HSE06 hybrid DFT predicts that La_{Sr} in Sr2PtNiO6 (R-3) (1 in 6) (remark: doubtful: it includes the strain energy of another functional's geometry) has a ΔE_sub of -4.48 eV.
r2SCAN meta-GGA gives Br_{O} (next to 2 Al and 1 V) in aluminium vanadate (Pnc2) (1 in 16) a ΔE_sub of 4.45 eV.
HSE06 hybrid DFT gives Sr_{Zr} in WC-type zirconium monotelluride (1 in 18) a ΔE_sub of 0.83 eV.
r2SCAN+rVV10+SOC predicts that Pb_{Pt} in platinum pernitride (Pa-3) (1 in 16) has a ΔE_sub of 3.13 eV.
r2SCAN+rVV10 gives Ir_{Co} in cobalt distannide (I4/mcm) (1 in 8) a ΔE_sub of -0.82 eV.
r2SCAN+D4 gives Cd_{Sb} in paraelectric antimony sulfide iodide (1 in 8) a ΔE_sub of 0.55 eV.
MACE-MPA-0 (machine-learned potential) gives Hg_{Zn} (next to 6 Cu and 6 Zn) in Cu4Zn5 (I4/mmm) (1 in 15) a ΔE_sub of 0.79 eV.
DFT-LDA predicts that W substituting for V (site 1 of 2) in TaV3Mo4 (Pmmm) (1 in 12) (remark: doubtful: it includes the strain energy of another functional's geometry) has a ΔE_sub of -0.02 eV.
r2SCAN meta-GGA gives Ga_{Pb} in TiPdPb (F-43m) (1 in 8) a ΔE_sub of -0.24 eV.
DFT-LDA predicts that Re_{Pd} in cubic palladium diselenide (1 in 8) (remark: doubtful: it includes the strain energy of another functional's geometry) has a ΔE_sub of 0.08 eV.
MS0 gives N_{O} (next to 2 Al, 1 Mg and 1 Zn) in MgZnAl4O8 (R3m) (1 in 16) (remark: doubtful: it includes the strain energy of another functional's geometry) a ΔE_sub of 5.37 eV.
AM05 predicts that Cd_{Ag} (site 1 of 3) in Ag5Cu4 (R3) (1 in 20) (remark: doubtful: it includes the strain energy of another functional's geometry) has a ΔE_sub of -0.17 eV.